antimony telluride (No. 166), biaxial ε∥ = -0.75%, (10-10) plane | rev-vdW-DF2 | electronic DOS in a window of about ±0.2 eV centered on the Fermi energy 0.296 states/eV per atom | strain energy 0.471 meV/atom | average in-plane normal stress (+ tensile, − compressive) -0.286 GPa
La2NAs (No. 129) | optPBE-vdW | electronic DOS in a window of about ±0.2 eV centered on the Fermi energy 0.112 states/eV per atom
AsSb5 (No. 8), biaxial ε∥ = -2.4%, (001) plane | SCAN | electronic DOS in a window of about ±0.2 eV centered on the Fermi energy 0.105 states/eV per atom
TaMoCo3Ni3 (No. 38) | rMS-RPBEl | electronic DOS in a window of about ±0.2 eV centered on the Fermi energy 0.659 states/eV per atom
FePt3Ni2 (Cmmm) | DFT (LDA) | electronic DOS in a window of about ±0.2 eV centered on the Fermi energy 1.091 states/eV per atom | spin polarisation near the Fermi level -38.11 % | max. atomic spin moment ms 2.992 Bohr magnetons
Ca2N2Cl (No. 15) | DFT-PBEsol | electronic DOS in a window of about ±0.2 eV centered on the Fermi energy 0.383 states/eV per atom
ordered Zr0.5Ti0.5Te2 (No. 10), +2% strain along [001], no Poisson relaxation | DFT (LDA) | electronic DOS in a window of about ±0.2 eV centered on the Fermi energy 0.391 states/eV per atom | strain energy 3.112 meV/atom | axial stress under uniaxial loading (tensile positive) 1.805 GPa
Ti2S (No. 194) | DFT (LDA) | electronic DOS in a window of about ±0.2 eV centered on the Fermi energy 0.676 states/eV per atom